- gas-phase dissociative electron attachment e⁻ + TaCl(OMe) → Ta(OMe)⁻ + Cl: B2GP-PLYP-D3(BJ)//ωB97X-D3(BJ) (remark: not checked against measurements; a ground state's spin is unsure) thermochemical threshold energy at 0 K 5.22 eV
- aqueous cleavage of the Si-O bond of Si(CH2Cl)(OH)2-OSiH3 (a cluster model of a low-k film or a silane's monolayer) by acid hydrolysis with H3O⁺, 3 extra explicit H2O, [etchant] = 1 M, associative pathway: r2SCAN-D4/SMD//B3LYP-D4 (remark: this method missed its lab check; probably too high, as the hydronium must stay beside the bond) Gibbs energy of the reactant complex relative to the separated reactants (25 °C) 31.0 kJ/mol, Gibbs energy of the intermediate relative to the separated reactants (adduct, 25 °C) 88.7 kJ/mol, Gibbs energy of the second transition state relative to the separated reactants (Si-O breaks and H transfer, 25 °C) 88.1 kJ/mol, Gibbs energy of the product complex relative to the separated reactants (25 °C) 48.8 kJ/mol
- reaction Mo(C6H6)2* + O* → Mo(C6H6)* + cyclo[CH(O)CHCHCHCHCH]* on Mo(110): RPBE//rev-vdW-DF2 (remark: this method puts whole depositions too far uphill) reaction energy (each species adsorbed separately) -0.52 eV
- V_OH defect (one H inside an O vacancy) in a-In-Ga-Zn-O with In:Ga:Zn = 1:3:2, 24 sites able to capture electrons sampled, EF − E_CBM = 0: hybrid DFT (HSE06) (remark: a learned potential made the glass; not checked against measurements) share of sites whose stable charge is +1 88 %, share of sites whose stable charge is -1 12 %
- monoclinic HfO2, N_i center, total magnetic moment 0 μB for q = +3 and 1 μB for q = +2: HISS (remark: such values missed their lab check) relaxation energy (charge +3, from the geometry of charge +2) 1.45 eV, Huang Rhys factor (charge +3, from the geometry of charge +2) 34, effective phonon energy (charge +3, along the +3/+2 configuration coordinate) 38 meV, relaxation energy (charge +2, from the geometry of charge +3) 1.54 eV, Huang Rhys factor (charge +2, from the geometry of charge +3) 37, effective phonon energy (charge +2, along the +3/+2 configuration coordinate) 37 meV
- Cl at an interstitial site in amorphous In-Ga-Zn oxide (In:Ga:Zn = 3:1:1 at. ratio), site where it sits as a chloride ion in charge state -1, Cl bonded to two In atoms at 2.62 and 2.80 Å, EF at the CBM, relative to ½Cl2: HSE06 (relaxed in HSE06) (remark: a learned potential made the glass; not checked against measurements; one site in one model) formation energy (charge -1) -0.39 eV
- breakdown of CCHCHCHCCHC already adsorbed on iridium (111) into CCHCHCHC* and CHC*: harmonic transition-state theory on rev-vdW-DF2 (remark: this method missed its lab check on barriers) log10 of the forward rate constant in s⁻¹ (200 °C) -2.0, log10 of the forward rate constant in s⁻¹ (300 °C) 0.9, log10 of the forward rate constant in s⁻¹ (400 °C) 3.0, log10 of the backward rate constant in s⁻¹ (300 °C, per site at unit coverages) 1.5
- wurtzite-type AlN with gallium substituted on 4.17% and lanthanum on 4.17% of the cation sites, zero stress, single Al44Ga2La2N48 SQS, monodomain state: DFT-PBEsol (remark: not checked against measurements) piezoelectric constant e33 1.57 C/m², piezoelectric constant e31 -0.61 C/m², piezoelectric constant e15 -0.45 C/m², piezoelectric constant e31,f of a clamped film -1.12 C/m²
- Os in P63/mmc, freestanding 4.1 nm (0001) film, d = 19 ML, current parallel to [1-100], T = 300 K: PBEsol on rescaled r2SCAN geometries (remark: not checked against measurements; a lower magnetic state may have been missed) ballistic conductance per width 63.0 G₀/nm, ballistic conductance per cross-sectional area 1.19 ×10¹⁵ S/m², ratio to the bulk's ballistic conductance per area 1.05, ratio to the bulk's conductivity (at the same constant relaxation time) 0.979
- gaseous WCp(NO), name: (cyclopentadienyl)(nitrosyl)tungsten: ωB97M-V without VV10//ωB97X-D3(BJ) (remark: not checked against measurements; a ground state's spin is unsure; spin-contaminated) mean static electronic polarizability 18.3 Å³
- clean copper (111) surface, tricarbonyl(cycloheptatriene)molybdenum adsorbed, lateral cell area 0.88 nm², under 10 Pa of gas: transition-state theory on rev-vdW-DF2//r2SCAN+rVV10 (remark: this method missed its lab check on desorption; the adsorbed molecule has a nearly broken bond) log10 of the equilibrium fractional coverage by the intact molecule, ignoring reactions (250 °C) -6.5
- pair of neutral Mg and Sb atoms in vacuum, CM-frame energies, classical scattering off the repulsive wall of the lowest electronic state found: scalar-relativistic ωB97M-V (remark: not checked against measurements) momentum-transfer cross section (at 100 eV) 3.81 Å², momentum-transfer cross section (at 300 eV) 2.28 Å², momentum-transfer cross section (at 1000 eV) 1.14 Å²
- InGaZnO4 in P2/m, O_i-Hf_In associate, Ga and Zn ordered in rows, charge +2, spin 1/2, on the In site with 6 O at a mean 2.19 Å, about Cs symmetry, nucleus: Ga with 5 O at 1.86 to 2.22 Å, 2.22 Å from the atom with the most spin: hybrid DFT (HSE06) (remark: the isotropic part lacks core polarization) principal ⁶⁹Ga hyperfine value (smallest in size) 0.44 MHz, principal ⁶⁹Ga hyperfine value (middle in size) 0.81 MHz, principal ⁶⁹Ga hyperfine value (largest in size) 2.08 MHz
- amorphous InGaO_x (In/Ga = 1/1), O atom (neighbours Ga at 1.86 Å (which has 5 O), Ga at 1.86 Å (4 O), In at 2.26 Å (6 O), In at 2.53 Å (7 O)), defect-free quenched configuration #4, spectral broadening 1 eV, measured ZnO peak used as the energy calibration standard: r2SCAN with half a core hole (remark: not checked against measurements; a learned potential made the glass) peak cross-section of the O K-edge absorption (1st of 4 peaks) 1.03 Mb, peak cross-section of the O K-edge absorption (2nd of 4 peaks) 1.04 Mb, peak cross-section of the O K-edge absorption (3rd of 4 peaks) 0.79 Mb, peak cross-section of the O K-edge absorption (4th of 4 peaks) 0.43 Mb
- Ta_6 cluster on α-cristobalite SiO2(101) with 4.9 single silanols per nm², adsorbed without reacting with the surface: HSE06+D3(BJ)//r2SCAN+rVV10 (remark: the same calculation in r2SCAN+rVV10 missed its lab check; may include a change of the surface itself; rests on an intact structure that is metastable against reacting with the surface; the flat form isn't level) energy of the heaped or upright form less the flat-lying form -4.03 eV
- cyclo[CH(SiH3)CHCHCHCH] adsorbed on Sc/Si-terminated ScSi(010) (axes c < a < b): r2SCAN+rVV10//rev-vdW-DF2 (remark: the same calculation in rev-vdW-DF2 missed its lab check; the program warned about an electronic state) adsorption energy (negative if bound) -2.29 eV, formation energy (against SiH4(g), CH4(g) and H2(g)) 4.47 eV
- amorphous Si3N4 with 4.3 NH2 and 4.3 NH per nm², reaction N-H* + SiMe3(NEt2) → N-SiMe3* + HNEt2 (SiMe3(NEt2) = (diethylamino)trimethylsilane), 1.16 nm² cell: r2SCAN+rVV10 (remark: one patch of a glass that a learned potential made; the slab has a lower form) Bader charge of the reacting H atom at the transition state 0.46 e, Bader charge of the reacting Si atom at the transition state 2.95 e
- gas-phase dissociative electron attachment e⁻ + AlCpCl2 → AlCl2⁻ + Cp: r2SCAN-D4//ωB97X-D3(BJ) (remark: not checked against measurements) thermochemical threshold energy at 0 K 1.15 eV
- Al(C2H5)2(ads) → Al(C2H5)(ads) + C2H5(ads) on RuAl(100) with Al termination: optB88-vdW//rev-vdW-DF2 (remark: this method puts whole depositions too far uphill) reaction energy (each species adsorbed separately) 0.23 eV
- 4-layer WS2 slab with an AbA-CaC-AcA-CbC stacking sequence, sites labeled bottom to top, uppercase for anions and lowercase for cations: HSE06 on r2SCAN+rVV10 geometries (remark: not checked against measurements) share of the conduction band minimum on layer 1 from the bottom 0.00 %, share of the conduction band minimum on layer 2 from the bottom 50 %, share of the conduction band minimum on layer 3 from the bottom 50 %, share of the conduction band minimum on layer 4 from the bottom 0.00 %
- theta-Al2O3, V_O-V_Al associate, charge +1, spin 1, on the Al site with 4 O at a mean 1.77 Å and the O site with 3 Al at a mean 1.83 Å, about C1 symmetry, nucleus: Al with 6 O at 1.82 to 1.95 Å, part of the defect, 3.57 Å from the atom with the most spin: DD-PBE0 on HSE06 geometries quadrupole coupling eQVzz/h of ²⁷Al 5.98 MHz, net spin on the atom (in its Voronoi cell) -0.011 electrons
- non-crystalline Ga2O3, Ga atom (bonded to 4 O; 3.66 Å from the defect) at interstitial H (charge -1; as a hydroxyl; nearest metals Ga at 2.4 Å, Ga at 2.7 Å, Ga at 3.6 Å, Ga at 3.7 Å and Ga at 3.7 Å): DFT (r2SCAN) (remark: not checked against measurements; a learned potential made the glass; metals trap two of the electrons, and in HSE06 such forms are almost never as stable as charge +1; without the cell's charged background, about 0.2 eV higher per unit of positive charge; with the core hole its sign may differ) initial-state Ga 1s binding-energy shift (relative to its element's mean in the defect-free film) 0.10 eV, initial-state Ga 1s binding-energy shift (relative to the same atom without the defect) 0.04 eV
- gas-phase dissociation Ti(SiMe3)Cl3⁺ (rearranged) → TiCl3 + SiMe3⁺: ωB97M-V//ωB97X-D3(BJ) (remark: not checked against measurements) dissociation energy at 0 K 1.20 eV
- clean TiN(100) slab, surface Ti atom (bonded to 5 N, and to F of the adsorbate; 0.1 Å above the adsorbate-free surface's top heavy atom; one of 3 alike) beside reacted NF3 (split into N (on N and Ti) and 3 × F (on Ti)), surface concentration Γ = 0.86 nm⁻²: PBEsol ΔSCF on r2SCAN+rVV10 geometries (remark: its lab check passed, but had no case like this; other products may be lower) core-level Ti 2p3/2 binding-energy shift (relative to the substrate's own line) 0.84 eV
- CaRh2Ge2 in I4/mmm: DFT-PBEsol (remark: not checked against measurements) ballistic conductance per area (across the (001) plane) 0.506 ×10¹⁵ S/m², ballistic conductance per area (across the (100) plane) 0.377 ×10¹⁵ S/m², ballistic conductance per area (across the (110) plane) 0.375 ×10¹⁵ S/m², ballistic conductance per area (across the (101) plane) 0.400 ×10¹⁵ S/m², ballistic conductance per area (across the (111) plane) 0.384 ×10¹⁵ S/m², ballistic conductance per area (mean over all planes) 0.419 ×10¹⁵ S/m²
- a-In–Ga–Zn–O with cation ratio In:Ga:Zn = 2:1:3, Ga atom (bonded to 5 O; 3.00 Å from the defect) at interstitial H (charge -1; as a hydroxyl; nearest metals Zn at 2.4 Å, Ga at 2.5 Å, In at 2.7 Å, In at 2.7 Å and In at 2.7 Å): HSE06 on r2SCAN geometries (remark: such values missed their lab check; a learned potential made the glass; metals trap two of the electrons, and in HSE06 such forms are almost never as stable as charge +1; includes a lasting rearrangement of the glass) quadrupole coupling C_Q of ⁷¹Ga -16.0 MHz
- P42/nmc Hf0.5Zr0.5O2 containing 12.5 cation% W and compensating cation vacancies on 6.25% of the cation sites, 0 GPa, Zr14Hf12W4O64 quasirandom supercell, single configuration: DFT (r2SCAN) (remark: not checked against measurements; the tetragonal cell is distorted, and is tetragonal only on average) shortest edge of the pseudocubic cell 5.087 Å, middle edge of the pseudocubic cell 5.142 Å, longest edge of the pseudocubic cell 5.156 Å
- M-phase (P21/c) ZrO2 (110) film with 3 layers of metal ions and vacuum on both sides, pristine surface: r2SCAN+rVV10 (remark: this method missed its lab check) change from the bulk in the spacing between cation layers 1 and 2 (counted from the face with the higher vacuum level) -4.0 %, change from the bulk in the spacing between cation layers 2 and 3 (counted from the face with the higher vacuum level) -5.6 %
- elementary step Al(CH3)2* + TiBr4* → Al(CH3)2Br* + TiBr3* on Al-terminated Al3Ti(110): rev-vdW-DF2 (remark: this method missed its lab check; the program warned about an electronic state; further bonds break past the saddle) activation barrier from the separately adsorbed reactants 0.34 eV
- BN in F-43m, slip by 1/2[1-10] on (111), in the shuffle set: DFT (r2SCAN) slip vector length 2.552 Å
- ZrO2 with the monoclinic P21/c structure and 6.25% cationic substitution by Te, 0 GPa, Zr30Te2O64 quasirandom supercell, single configuration: r2SCAN+rVV10 (remark: not checked against measurements) Hill bulk modulus 184 GPa, Hill shear modulus 88 GPa
- amorphous In-Ga-Zn oxide (In:Ga:Zn = 1:2:1), Ga atom (bonded to 5 O; 3.95 Å from the defect) at an O vacancy holding one H (charge +1; as H on metal; the missing O was bonded to 3 Ga; nearest metals Ga at 1.9 Å, Ga at 2.3 Å, Ga at 2.3 Å, Zn at 2.5 Å and Ga at 3.4 Å): LAK on r2SCAN geometries (remark: such values missed their lab check; a learned potential made the glass) quadrupole coupling C_Q of ⁷¹Ga 20.3 MHz